Computed values

Compound; Method; Result
hexagonal BN(0001) on a cubic C(110) substrate, coincidence cell 3; r2SCAN+rVV10; minimum distance across the interface d_min 3.31 Å
tetragonal Zr2Si(101) on a cubic Xe(100) substrate; r2SCAN+rVV10; "minimum distance across the interface d_min 3.31 Å; interfacial dipole energy 0.928 eV"
fcc Cu(100) on a rock-salt CdO(100) substrate; r2SCAN+rVV10; "minimum distance across the interface d_min 2.22 Å; interfacial dipole energy 0.509 eV"
tetragonal Ta4N5(001) on a cubic CaO(100) substrate; r2SCAN+rVV10; "minimum distance across the interface d_min 2.41 Å; interfacial dipole energy 1.71 eV"
cubic RuAl(100) on an orthorhombic SrHfO3(010) substrate; r2SCAN+rVV10; "minimum distance across the interface d_min 2.10 Å; interfacial dipole energy 0.786 eV"
Fm-3m Al(111) on P-3m1 La2O2S(01-11); r2SCAN+rVV10; "minimum distance across the interface d_min 1.85 Å; interfacial dipole energy 1.62 eV"
hexagonal Ru(10-11) on a cubic ZnS(110) substrate; r2SCAN+rVV10; "minimum distance across the interface d_min 2.25 Å; interfacial dipole energy 0.744 eV"
orthorhombic MoP2(010) on a hexagonal AlN(11-20) substrate, coincidence cell 2; r2SCAN+rVV10; "minimum distance across the interface d_min 1.71 Å; interfacial dipole energy 1.21 eV"
Fm-3m Au(110) on Pm-3m ScF3(110), fit 2; r2SCAN+rVV10; "minimum distance across the interface d_min 2.77 Å; interfacial dipole energy -1.47 eV"
orthorhombic LaRh(111) on a tetragonal CdSnAs2(110) substrate; r2SCAN+rVV10; "minimum distance across the interface d_min 2.38 Å; interfacial dipole energy -1.46 eV"
orthorhombic BaMgF4(010) on a cubic Y3Al5O12(110) substrate; r2SCAN+rVV10; minimum distance across the interface d_min 1.74 Å
trigonal Sb2Te(0001) on a rhombohedral InGaZnO4(11-20) substrate; r2SCAN+rVV10; "minimum distance across the interface d_min 2.11 Å; interfacial dipole energy -0.421 eV"
TiSi2(111) [Fddd] on a rhombohedral InF3(01-12) substrate; r2SCAN+rVV10; "minimum distance across the interface d_min 1.71 Å; interfacial dipole energy -0.486 eV"
α-W(110) on a cubic BP(110) substrate; r2SCAN+rVV10; "minimum distance across the interface d_min 2.22 Å; interfacial dipole energy -0.0893 eV"
Fm-3m ScSb(100) on F-43m BeSe(110), fit 2; r2SCAN+rVV10; "minimum distance across the interface d_min 3.48 Å; interfacial dipole energy 0.184 eV"
cubic Ta3Al2C(100) on a cubic SrO(100) substrate; r2SCAN+rVV10; "minimum distance across the interface d_min 1.79 Å; interfacial dipole energy 3.58 eV"
face-centered cubic Ag(100) on a zinc-blende ZnTe(100) substrate; r2SCAN+rVV10; "minimum distance across the interface d_min 2.60 Å; interfacial dipole energy -0.0771 eV"
orthorhombic Pd3Te2(010) on a cubic ZnS(110) substrate; r2SCAN+rVV10; "minimum distance across the interface d_min 2.58 Å; interfacial dipole energy -0.364 eV"
TaN(10-11) [P-62m] on an orthorhombic AlGaN2(100) [wurtzite (11-20)] substrate; r2SCAN+rVV10; "minimum distance across the interface d_min 1.90 Å; interfacial dipole energy 0.252 eV"
fcc Pt(110) on an α-SrTa2O6(100) substrate; r2SCAN+rVV10; "minimum distance across the interface d_min 2.00 Å; interfacial dipole energy 0.877 eV"
cubic LaSb(100) on a trirutile ZnSb2O6(100) substrate; r2SCAN+rVV10; "minimum distance across the interface d_min 2.13 Å; interfacial dipole energy -2.46 eV"
L21 Co2MnGe(100) on a cubic BaZrO3(100) substrate, coincidence cell 2; r2SCAN+rVV10; "minimum distance across the interface d_min 1.93 Å; interfacial dipole energy 1.19 eV"
body-centered tetragonal In(101) on a rhombohedral InF3(01-12) substrate; r2SCAN+rVV10; "minimum distance across the interface d_min 2.30 Å; interfacial dipole energy -1.09 eV"
AlB2-type YSi2(10-10) on a cubic CaS(100) substrate, coincidence cell 2; r2SCAN+rVV10; "minimum distance across the interface d_min 2.76 Å; interfacial dipole energy 1.11 eV"
orthorhombic V2C(010) on a hexagonal AlN(10-10) substrate; r2SCAN+rVV10; "minimum distance across the interface d_min 1.94 Å; interfacial dipole energy 0.460 eV"
orthorhombic Mo2C(010) on a cubic ZnS(110) substrate; r2SCAN+rVV10; "minimum distance across the interface d_min 1.98 Å; interfacial dipole energy -0.169 eV"
tetragonal CuAl2(110) on a cubic CaS(100) substrate; r2SCAN+rVV10; "minimum distance across the interface d_min 2.39 Å; interfacial dipole energy 1.63 eV"
hexagonal La(0001) on a trigonal CaMg2Bi2(0001) substrate; r2SCAN+rVV10; "minimum distance across the interface d_min 3.20 Å; interfacial dipole energy 0.189 eV"
tetragonal V8N(110) on a cubic Ge(110) substrate, coincidence cell 2; r2SCAN+rVV10; "minimum distance across the interface d_min 2.37 Å; interfacial dipole energy -0.653 eV"
Cmcm ZrGe2(010) on I41/amd TiO2(112); r2SCAN+rVV10; "minimum distance across the interface d_min 2.04 Å; interfacial dipole energy -1.67 eV"
R-3 Mo3Te4(01-12) on R-3m RbTmS2(0001); r2SCAN+rVV10; "minimum distance across the interface d_min 3.49 Å; interfacial dipole energy 3.49 eV"
P4/mmm CoPt(100) on P42/nmc HfO2(100); r2SCAN+rVV10; "minimum distance across the interface d_min 1.94 Å; interfacial dipole energy 1.03 eV"